{"compound": "CdPbSe2", "space_group": "P-4m2", "method": "MACE-MPA-0 (machine-learned potential)", "lowest zone-centre optic mode frequency (negative when imaginary) [cm^-1]": 31.67}
{"compound": "tetragonal BaSc2HfO6", "space_group": "P4/mmm, no. 123", "method": "MACE-MPA-0 (machine-learned potential)", "remark": "without LO-TO splitting", "highest Γ-point phonon frequency [cm^-1]": 848}
{"compound": "AgCuBr2", "space_group": "R3m", "system": "+0.75% uniaxial strain along [0001]", "method": "revPBE", "mh* (harmonic average over directions) [mₑ]": 0.924, "E_strain [meV atom⁻¹]": 0.152, "uniaxial stress σ (positive in tension) [GPa]": 0.226}
{"compound": "monoclinic hafnium zirconate", "space_group": "P2_1/c, no. 14", "system": "+3% (001) biaxial strain", "method": "HSE06@PBE", "calculated energy gap [eV]": 5.46}
{"compound": "tetragonal Ca2Pb3Ga3", "space_group": "P-4m2, no. 115", "method": "DFT-PBEsol", "enthalpy of formation [eV per atom]": -0.31}
{"compound": "monoclinic Ca2SnTeO6", "space_group": "C2/m, no. 12", "system": "+1% (001) biaxial strain", "method": "DFT-PBE", "a [angstrom]": 10.08, "unit cell dimension b [angstrom]": 5.900, "cell length c [angstrom]": 5.738, "mass density [g/cm³]": 5.031, "average nearest-neighbor distance [angstrom]": 2.162, "d_min(Sn–first shell) [angstrom]": 2.103}
{"compound": "trigonal Mg4SnSiO8", "space_group": "P3m1, no. 156", "system": "+0.5% [0001] uniaxial strain", "method": "DFT (LDA)", "atomic volume [Å³/atom]": 11.1}
{"compound": "rhombohedral Cs4MnNi3F12", "space_group": "R-3m, no. 166", "method": "PBE+U", "atomic volume [Å³/atom]": 16.9}
{"compound": "cubic RbHgH3", "space_group": "Pm-3m, no. 221", "method": "DFT-PBEsol", "calculated energy gap [eV]": 0.00}
{"compound": "orthorhombic InSbAlAs3", "space_group": "Imm2, no. 44", "system": "with the lattice vectors of InGaAlAs3", "method": "DFT-PBEsol", "calculated energy gap [eV]": 0.00}
{"compound": "monoclinic SnSi5C6", "space_group": "Cm, no. 8", "method": "DFT-r2SCAN", "d_min(Sn–first shell) [angstrom]": 2.070, "largest Sn–ligand distance in the first coordination shell [angstrom]": 2.131}
{"compound": "orthorhombic ScGaAlN3", "space_group": "Imm2, no. 44", "method": "SevenNet-l3i5 (machine-learned potential)", "remark": "without LO-TO splitting", "highest Γ-point phonon frequency [cm^-1]": 627}
{"compound": "hcp Ru", "space_group": "P63/mmc", "system": "-1.2% biaxial strain in the (11-20) plane", "method": "MACE-MPA-0 (machine-learned potential)", "lowest zone-centre optic mode frequency (negative when imaginary) [cm^-1]": 189.0}
{"compound": "orthorhombic InAl2NAs2", "space_group": "Imm2, no. 44", "method": "PET-OMat-S (machine-learned potential)", "bulk modulus B [GPa]": 81}
{"compound": "24R-zinc monosulfide", "space_group": "R3m, no. 160", "system": "+1% [0001] uniaxial strain", "method": "DFT-PBEsol", "mh* (harmonic average over directions) [mₑ]": 0.406, "E_strain [meV atom⁻¹]": 0.635, "uniaxial stress σ (positive in tension) [GPa]": 1.211, "measured": "unstrained ZnS (phase not stated): hole mass = 0.57 m_e (weighted average)"}
{"compound": "monoclinic GeSSe", "space_group": "Cc, no. 9", "system": "-3% [001] uniaxial strain", "method": "GW (G0W0@PBE)", "calculated direct band gap [eV]": 3.118}
{"compound": "L12 AuCu3", "space_group": "Pm-3m, no. 221", "system": "+2% [001] uniaxial strain", "method": "AM05", "remark": "without LO-TO splitting", "highest Γ-point phonon frequency [cm^-1]": 252}
{"compound": "cubic Hf4Co7Ge6", "space_group": "Im-3m, no. 229", "method": "DFT-PBEsol", "remark": "doubtful: the average over energy may be far from the value at the Fermi level itself, and can even change the other way", "DOS within ~0.4 eV of EF [states/eV per atom]": 0.454}
{"compound": "HgZn2SeTe2", "space_group": "P3m1", "method": "DFT-HSE06", "calculated direct band gap [eV]": 0.178}
{"compound": "HfTlAlAs2", "space_group": "P-4m2", "method": "rSCAN", "remark": "doubtful: it includes the strain energy of another functional's geometry", "enthalpy of formation [eV per atom]": -0.25}
{"compound": "tetragonal GdHf2Ge2", "space_group": "I4/mmm, no. 139", "method": "PET-OMat-S (machine-learned potential)", "remark": "without LO-TO splitting", "highest Γ-point phonon frequency [cm^-1]": 242}
{"compound": "alpha-SnSe", "space_group": "Pnma", "system": "-2.4% biaxial strain in the (100) plane, other dimensions held", "method": "DFT (LDA)", "lowest zone-centre optic mode frequency (negative when imaginary) [cm^-1]": 32.21}
{"compound": "monoclinic HfTa2NbC4", "space_group": "Cm, no. 8", "system": "-1.5% (001) biaxial strain", "method": "PET-MAD-S 1.6 (machine-learned potential)", "E_strain [meV atom⁻¹]": 8.588, "average of the two in-plane principal stresses (tension taken as positive) [GPa]": -8.150}
{"compound": "monoclinic Cd5Se2Te3", "space_group": "Cm, no. 8", "method": "PET-OMAD-S (machine-learned potential)", "enthalpy of formation [eV per atom]": -0.44}